amorphous SiO2 with 4.1 OH per nm², band of the Si-O stretch of OH bonded to Si (mixed with the bend of OH bonded to Si; motion of the slab's own bonds; the higher in wavenumber of 2 such; one mode per cell) at the reacting site after the step O-H* + SiCl4 → O-SiCl3* + HCl, 1.5 nm² cell by rev-vdW-DF2 (remark: not checked against measurements; one small patch, and a learned potential made the glass; the product may have lower forms; less sure, as it couples to atoms that were held) -> absolute IR intensity A per cell (E-field perpendicular to the surface) 3.9 km/mol